First-principles data

| crystal | space group | system | method | remark | result |
|---|---|---|---|---|---|
| Ru2La2NaCs3O12 | #115 | - | SevenNet-l3i5 (machine-learned potential) | - | ΔEf -1.60 eV atom⁻¹ |
| Pb3SnS4 | P21/m | (010) surface, 8.3 Å film | SCAN+rVV10 | - | calculated Eg^dir 1.625 eV |
| WSTe | - | Bi substituting for Te in a sheet, 1 in 12 | PBEsol | - | M_tot per cell 0.990 Bohr magnetons; highest spin magnetic moment among all atomic sites 0.142 Bohr magnetons |
| GaAuZr(11-20) slab | #187 | thickness t = 6.5 Å | HISS | doubtful: it includes the strain energy of another functional's geometry | surface energy 1.93 J/m^2 |
| AlCo3Hf2 | #194 | - | AM05 | - | calculated electronic band gap 0.00 eV |
| β-Ti4Bi2O11 | - | vanadium substituting for Ti (site 2 of 2), 1/8 substitution | r²SCAN | doubtful: it includes the strain energy of another functional's geometry | energy of substitution 2.20 eV |
| AgCdGaTe3 | Cc | - | HSE06 | - | average distance between Te and its 4 nearest neighbours 2.764 Å |
| D019 Fe3Sn | P63/mmc | Cd substituting for Fe, 1 in 18 | SCAN+rVV10 | doubtful: it includes the strain energy of another functional's geometry | energy of substitution 1.19 eV |
| Sn6GeSi9 | #8 | - | optPBE-vdW | - | calculated E_LUMO − E_HOMO 0.000 eV |
| Pb2STe(11-20) slab | #160 | thickness t = 10.6 Å | LDA | - | electron affinity 3.86 eV |
| NiIr3(110) slab | #47 | thickness t = 8.7 Å | PBEsol | - | surface energy 2.55 J/m^2 |
| GaScY(100) slab | #129 | thickness t = 6.4 Å | PBEsol | - | surface energy 1.29 J/m^2 |